| crystal | space group | functional | imaginary part of the interband dielectric function at 3 eV | imaginary part of the interband dielectric function at 5 eV |
|---|---|---|---|---|
| Ag5AuPd6 | C2/m | r2SCAN meta-GGA | 10 | 4.6 |